Calculations on RbMg4P2As (space group P4/mmm) with DFT (r2SCAN) yield an electron band mass of 0.38 mₑ.

Calculations on Si3C (space group C2/m) (+1.5% biaxial strain in the (001) plane) with Tersoff (force field) yield an average volume per atom of 15 Å3/atom.

With DFT (PBEsol), we obtain for Mg2La2Pd (space group I4/mmm) a D(E) averaged from about 0.2 eV below to about 0.2 eV above EF of 0.913 states/eV per atom.

With hybrid DFT (HSE06), we obtain for Cs2NbO3F (space group I4mm) (same cell size and shape as Rb2NbO3F) a calculated Eg^dir of 3.889 eV.

Calculations on Pt2InZn (space group Pmmm) with DFT (LDA) (remark: without LO-TO splitting) yield a highest phonon wavenumber at q = 0 (without LO–TO splitting) of 207 cm⁻¹.

Calculations on LaPt5P (space group P4/mmm) with BEEF-vdW yield a ΔHf of -0.7 eV atom⁻¹.

With PET-OMAD-S (machine-learned potential), we obtain for BaCu2O2 (space group I4_1/amd) a B0 of 74 GPa.

Calculations on YIrP2 (space group I-4m2) with DFT (r2SCAN) yield a calculated band-gap energy of 0.0 eV.

Calculations on Pt2Pd2Zn (space group Immm) with DFT (r2SCAN) yield an average volume per atom of 15 Å3/atom.

Calculations on In3NAsSb (space group P3m1) (+1% uniaxial strain along [1-100]) with MACE-MPA-0 (machine-learned potential) yield a total energy per atom referenced to zero strain of 0.278 meV per atom and a longitudinal stress in uniaxial tension (+) or compression (−) of 0.326 GPa.

Calculations on In3Al2N4Sb (space group Imm2) with DFT (r2SCAN) yield a D(E) averaged from about 0.2 eV below to about 0.2 eV above EF of 0.143 states/eV per atom.

Calculations on BaPb3S4 (space group Cmmm) (+1.6% strain applied along the [010] axis) with PET-MAD-S 1.6 (machine-learned potential) yield a total energy per atom referenced to zero strain of 2.426 meV per atom and a longitudinal stress in uniaxial tension (+) or compression (−) of 1.688 GPa.

With DFT (r2SCAN), we obtain for MgSc2Zr (space group P4/mmm) a D(E) averaged from about 0.2 eV below to about 0.2 eV above EF of 1.012 states/eV per atom, a Fermi-surface average of vF of 2.462 10⁵ m/s, a direction-averaged ωp of 2.969 eV, an in-plane Drude plasma frequency of 3.419 eV, a c-axis unscreened plasma energy of 1.750 eV and a directionally averaged resistivity–mean free path product of 19.00 10⁻¹⁶ Ω m².

With rigid-ion Morse (force field), we obtain for SrCa2O3 (space group P-3m1) (under 2 GPa pressure) an average volume per atom of 14 Å3/atom.

With GLLB-SC, we obtain for strontium trisulfide (SrS3) (space group P-42_1m) a mh* (harmonic average over directions) of 1.856 mₑ.

With DFT (PBEsol), we obtain for Ba2ScBiO6 (space group R-3) ((0001) biaxial strain, ε∥ = +2%, ε⊥ = 0) a wavenumber of the lowest-lying optical phonon at the Brillouin zone centre (negative if imaginary) of 44.35 cm⁻¹.